{"compound": "reaction Ru(CH2CHCH2)2(cod)* + O* → Ru(cyclo[CCH2CH2CHCHCH2CH2CH])(CH2CHCH2)2* + OH* on Ru(0001) precovered with 7.5 O per nm²", "system": "1.59 nm² cell, cod: 1,5-cyclooctadiene", "method": "r2SCAN+rVV10//rev-vdW-DF2", "remark": "the same calculation in rev-vdW-DF2 missed its lab check on clean surfaces' barriers; the barrier may be too high, as the path starts above the reactants' lowest state; the clean surface's cell may differ in width", "E_TS(covered) − E_TS(clean), both relative to the gas phase [eV]": 1.29}